compound; symmetry; functional; result
MoCrNi₁₄; P4/mmm, no. 123; r2SCAN meta-GGA; "plasma frequency 3.15 eV; rms Fermi velocity 1.85 ×10⁵ m/s; resistivity times mean free path 11.9 ×10⁻¹⁶ Ω m²; lowest plasma frequency 2.30 eV; highest plasma frequency 3.49 eV; resistivity times mean free path along best axis 10.2 ×10⁻¹⁶ Ω m²"
W4MoCr5; P4/mmm; r2SCAN meta-GGA; "plasma frequency 5.01 eV; rms Fermi velocity 5.35 ×10⁵ m/s; resistivity times mean free path 11.1 ×10⁻¹⁶ Ω m²; lowest plasma frequency 4.62 eV; highest plasma frequency 5.19 eV; resistivity times mean free path along best axis 10.6 ×10⁻¹⁶ Ω m²"
Y5In2Bi; I4/mcm; r2SCAN meta-GGA; "plasma frequency 1.83 eV; rms Fermi velocity 2.31 ×10⁵ m/s; resistivity times mean free path 38.6 ×10⁻¹⁶ Ω m²; lowest plasma frequency 1.65 eV; highest plasma frequency 1.91 eV; resistivity times mean free path along best axis 35.7 ×10⁻¹⁶ Ω m²"
HfCoNiZn; F-43m, no. 216; r2SCAN meta-GGA; "plasma frequency 3.83 eV; rms Fermi velocity 4.53 ×10⁵ m/s; resistivity times mean free path 15.9 ×10⁻¹⁶ Ω m²"
Ta₅Zn; Cmmm, no. 65; r2SCAN meta-GGA; "plasma frequency 4.61 eV; rms Fermi velocity 3.82 ×10⁵ m/s; resistivity times mean free path 9.44 ×10⁻¹⁶ Ω m²; lowest plasma frequency 3.64 eV; highest plasma frequency 5.83 eV; resistivity times mean free path along best axis 6.12 ×10⁻¹⁶ Ω m²"
NbRuSn; P-62m; r2SCAN meta-GGA; "plasma frequency 2.68 eV; rms Fermi velocity 3.47 ×10⁵ m/s; resistivity times mean free path 24.7 ×10⁻¹⁶ Ω m²; lowest plasma frequency 1.96 eV; highest plasma frequency 3.72 eV; resistivity times mean free path along best axis 13.0 ×10⁻¹⁶ Ω m²"
ZnGa₂Bi₂; P4/mbm, no. 127; r2SCAN meta-GGA; "plasma frequency 7.21 eV; rms Fermi velocity 10.3 ×10⁵ m/s; resistivity times mean free path 10.4 ×10⁻¹⁶ Ω m²; lowest plasma frequency 7.11 eV; highest plasma frequency 7.26 eV; resistivity times mean free path along best axis 10.4 ×10⁻¹⁶ Ω m²"
CaScTe2; R-3m; r2SCAN+rVV10; "plasma frequency 3.52 eV; rms Fermi velocity 4.85 ×10⁵ m/s; resistivity times mean free path 20.1 ×10⁻¹⁶ Ω m²; lowest plasma frequency 2.82 eV; highest plasma frequency 3.82 eV; resistivity times mean free path along best axis 17.1 ×10⁻¹⁶ Ω m²"
TiTaNi₃; C2/m, no. 12; r2SCAN meta-GGA; "plasma frequency 2.74 eV; rms Fermi velocity 2.62 ×10⁵ m/s; resistivity times mean free path 20.1 ×10⁻¹⁶ Ω m²; lowest plasma frequency 2.40 eV; highest plasma frequency 2.90 eV; resistivity times mean free path along best axis 17.7 ×10⁻¹⁶ Ω m²"
SrMg₅Ag₂; Immm, no. 71; r2SCAN meta-GGA; "plasma frequency 5.79 eV; rms Fermi velocity 8.12 ×10⁵ m/s; resistivity times mean free path 12.6 ×10⁻¹⁶ Ω m²; lowest plasma frequency 5.49 eV; highest plasma frequency 6.23 eV; resistivity times mean free path along best axis 11.1 ×10⁻¹⁶ Ω m²"
Sc₂Au₃In₅; Cmc2₁, no. 36; r2SCAN meta-GGA; "plasma frequency 3.07 eV; rms Fermi velocity 4.93 ×10⁵ m/s; resistivity times mean free path 26.7 ×10⁻¹⁶ Ω m²; lowest plasma frequency 2.04 eV; highest plasma frequency 4.19 eV; resistivity times mean free path along best axis 14.2 ×10⁻¹⁶ Ω m²"
Sc5Co4Ag; P4/mmm; r2SCAN meta-GGA; "plasma frequency 3.11 eV; rms Fermi velocity 3.95 ×10⁵ m/s; resistivity times mean free path 22.6 ×10⁻¹⁶ Ω m²; lowest plasma frequency 1.26 eV; highest plasma frequency 3.70 eV; resistivity times mean free path along best axis 16.6 ×10⁻¹⁶ Ω m²"